Simulation summary

PET-OMat-S (machine-learned potential) gives Nb3TiC2Ge2 (P3m1) a compression modulus of 185 GPa.

PBEsol gives CsRbLu2O4 (P-6m2) a compression modulus of 92 GPa.

HSE12 predicts that tetragonal Ba-In compound Ba5In (P4/mmm, No. 123) has a compression modulus of 10 GPa.

PBEsol gives monoclinic scandium bismuth sulfide ScBiS3 (P21/m, No. 11) a compression modulus of 35 GPa.